formula & system & method & remark & energy with respect to 0.75 rutile TiO2 + 0.25 rutile SnO2 [meV per formula unit] \\
\hline
TiO2 in the rutile structure with Sn occupying 2 of the Ti sites in 8 formula units & one special quasirandom structure, stress-free & HSE06 on r²SCAN+rVV10 geometries & not checked against measurements & 69.7 \\